DFT results

With optB88-vdW//r2SCAN+rVV10, we obtain for the reaction Mo(MeCp)(CO)2(NO) → O* + C8H7MoNO2* (Mo(MeCp)(CO)2(NO) = dicarbonyl(methylcyclopentadienyl)(nitrosyl)molybdenum) at a full inhibitor layer of butanethiol (bound by BuSH → C4H9S* + ½ H2; 6.1 per nm²) on W(110) (clean surface) (surface cell area 1.48 nm²) (remark: not checked against measurements; a structure isn't fully relaxed; from a constrained structure, not a true saddle; the inhibitors move aside, over an unknown barrier) a transition-state energy (relative to the separated reactants) of 4.51 eV and an activation barrier (from the adsorbed state) of 5.09 eV.